Computed values

Within PBEsol on rescaled r2SCAN geometries, Pd2Al3 (P-3m1) (remark: not checked against measurements) is found to have a bulk ballistic G/A along [1$\bar{2}$10] (T = 300 K) of 0.558 ×10¹⁵ S/m².
Al$_2$Sc (Fd$\bar{3}$m, No. 227) was studied in r²SCAN (remark: not checked against measurements), where its bulk ballistic G/A along [011] (T = 300 K) equals 0.544 ×10¹⁵ S/m².
TaSi2 (P6222) was studied in RPBE on rescaled r2SCAN geometries (remark: not checked against measurements), where its bulk ballistic G/A along [1$\bar{2}$10] (T = 300 K) equals 0.370 ×10¹⁵ S/m².
ditungsten nitride (I4$_1$/amd, No. 141) was studied in PBEsol + non-self-consistent spin-orbit coupling on rescaled r2SCAN geometries (remark: not checked against measurements), where its bulk ballistic G/A along [110] (T = 300 K) equals 0.882 ×10¹⁵ S/m².
Mo$_3$Al (Pm$\bar{3}$n, No. 223) was studied in r²SCAN (remark: not checked against measurements), where its bulk ballistic G/A along [110] (T = 300 K) equals 0.497 ×10¹⁵ S/m².